r²SCAN on HSE06 geometries predicts that F on N's site next to P on N's site in wurtzite GaN in P63mc (charge +1, spin 1/2, about C1 symmetry, nucleus: Ga with 3 N at 1.94 Å and 1 P at 2.25 Å, 3.6 Å from the atom with the most spin) (remark: this charge is never the stable one; the isotropic part lacks core polarization; in a test radical the isotropic part was over 25% off the all-electron value) has an isotropic hyperfine parameter a(⁶⁹Ga) of 43.3 MHz and a Ga-69 dipolar hyperfine constant A_dip (A∥ = A_iso + 2A_dip) of 2.72 MHz.